Computed values

Compound & System & Theory & Remark & Result \\
\hline
Si(100)-(2×1):Cl with one Cl per dimer atom & etch step (*Si)2(*SiCl)SiCl + CF2(g) → (*Si)2SiCl-CF2-*SiCl (CF2 inserting into the Si-Si dimer bond), in-plane cell area of 1.18 nm² & RPBE//r²SCAN+rVV10 & not checked against measurements & reactant adsorption energy (negative if bound) 0.08 eV; product energy relative to the separated reactants -1.04 eV \\
single-silanol-terminated (101) surface of α-cristobalite SiO2 with a hydroxyl density of 4.9 nm⁻² & etch step (*O)SiF3 + HCl(g) → *OH + SiClF3(g) (HCl breaking the last Si-O back bond), in-plane cell area of 1.63 nm² & HSE06-D3(BJ)//r²SCAN+rVV10 with a ωB97M-V cluster correction & not checked against measurements & reactant adsorption energy (negative if bound) -0.41 eV; ΔE_rxn with reactants and products at infinite separation 0.57 eV; energy change on forming the adsorbed products from the separated reactants 0.23 eV; desorption energy E_des of the volatile product 0.35 eV \\